Calculated properties

| Formula | Symmetry | Case | Method | Remark | WF [eV] | observed |
|---|---|---|---|---|---|---|
| AlPSiS | - | neutral S-on-P antisite in a sheet, 48-atom cell | DFT-PBEsol | doubtful | 4.36 | - |
| SrPtIn$_4$(110) surface | No. 63 | 4.4 Å film | DFT-PBEsol | - | 3.76 | - |
| Fe$_3$Ir$_8$ | - | (100) slab, about 8 Å thick ({510} on the underlying cubic axes), with Rh for the outermost Ir | hybrid DFT (HSE06) | doubtful | 4.80 | - |
| Y6Rh5Cu | Cmmm | (010) surface, 7.2 Å film | DFT-PBEsol | - | 3.62 | - |
| NiCu$_3$(110) surface | No. 123 | 8.8 Å film | r²SCAN+rVV10 | - | 4.81 | - |
| MgNiSi | Pnma | (110) surface, 10.1 Å film | DFT-PBEsol | - | 4.26 | - |
| ZrRhCuSi$_2$(100) surface | No. 119 | 5.6 Å film | DFT-PBEsol | - | 4.51 | - |
| VMo4 | R-3m | (0001) surface, 8.9 Å film | r²SCAN+SOC | - | 3.95 | - |
| RuNi$_4$Al$_5$(100) surface | No. 12 | 5.9 Å film | hybrid DFT (HSE06) | - | 4.27 | - |
| NbPt$_2$(110) surface | No. 139 | 11.9 Å film | HISS | - | 4.94 | - |
| IrRh$_2$NiAl$_4$(10$\bar{1}$0) surface | No. 166 | 4.8 Å film | DFT-PBEsol | - | 4.74 | - |
| Sn$_2$HgBi$_2$(100) surface | No. 2 | 17.6 Å film | DFT-PBEsol | - | 4.10 | - |
| Ni3Al | Pmmn | (001) surface, 12.8 Å film | DFT (r2SCAN) | - | 4.86 | - |
| W$_2$IrRh | - | (110) slab, about 8 Å thick, with Ni for the outermost Rh | DFT (r2SCAN) | - | 4.65 | - |
| NbRu$_3$(0001) surface | No. 194 | 4.3 Å film | DFT (r2SCAN) | - | 4.62 | - |
| Ca2Cu2Ga | - | (100) film, about 8 Å thick, with Mg for the outermost Ca | GAM | - | 4.02 | - |
| VPt$_8$(110) surface | No. 139 | 5.9 Å film | HSEsol | - | 5.61 | - |
| TaSn(001) surface | No. 198 | 5.4 Å film | HSE03 | doubtful | 3.97 | - |
| FePTe(001) surface | No. 14 | 8.2 Å film | DFT (r2SCAN) | - | 4.73 | - |
| Ge$_2$C(100) surface | No. 119 | 3.5 Å film | DFT-PBEsol | - | 4.25 | - |
| RuPtP | - | (110) slab, about 8 Å thick, with Ir for the outermost Pt | DFT (r2SCAN) | - | 4.90 | - |
| YbIr | - | (110) slab, about 12 Å thick, with Ag for the outermost Ir | HSE12 | - | 3.28 | - |
| MoMn$_2$B$_4$(100) surface | No. 71 | 4.5 Å film | DFT (r2SCAN) | - | 5.00 | - |
| Sc$_3$BC$_3$ | - | (110) slab, about 12 Å thick (on the ordered crystal's own axes), with Hf for the outermost Sc | HSEsol+SOC | - | 3.63 | - |
| Fe3Co2Pd | P4/mmm | (110) surface, 3.8 Å film | DFT (r2SCAN) | - | 4.75 | - |
| CaCu2Si | R-3m | (10-10) surface, 5.9 Å film | hybrid DFT (HSE06) | doubtful | 3.70 | - |
| MgInBi(010) surface | No. 62 | 10.0 Å film | v2-sregTM | - | 3.84 | - |
| IrAg$_2$Zn$_8$(001) surface | No. 71 | 11.3 Å film | DFT-PBEsol | - | 4.19 | - |
| cubic YSn$_3$(111) surface | - | 5.4 Å film | DFT (LDA) | doubtful | 4.19 | - |
| Ni$_2$Si(010) surface | No. 59 | 3.8 Å film | DFT-PBEsol | - | 5.04 | Ni2Si (Pnma): work function = 4.9 eV |
| GdPd$_2$Si(100) surface | No. 62 | 3.7 Å film | HISS | doubtful | 2.56 | - |
| LiH$_2$N | - | Ni$_{\mathrm{Li}}$ in a sheet, 25% Ni | DFT (LDA) | doubtful | 4.23 | - |